DFT results

* BiCrS3 [P-1], Pb substituting for Bi, 1 in 6: r2SCAN+rVV10 (remark: doubtful: the moment doesn't fit the electron count, so bands are partly filled on this k-mesh) calculated largest energy gap near the Fermi level 0.460 eV, calculated occupied-unoccupied gap 0.000 eV
* NaCN₄H₃O [Pmma, orthorhombic], P_C, 1 of 4 replaced: HSE06+D3 calculated largest energy gap near the Fermi level 2.017 eV, calculated occupied-unoccupied gap 2.017 eV, M_tot per cell 1 μ_B, largest local spin magnetic moment μ_spin 0.221 μ_B
* BiCd₂O₆Y [R3, rhombohedral], Oᵢ⁰, periodic cell with 30 atoms: DD-r2SCANH (remark: doubtful) calculated largest energy gap near the Fermi level 2.762 eV
* Cd₃Pb₄S₅Te₂ [P1, triclinic]: HSE06 calculated largest energy gap near the Fermi level 1.245 eV, calculated occupied-unoccupied gap 1.245 eV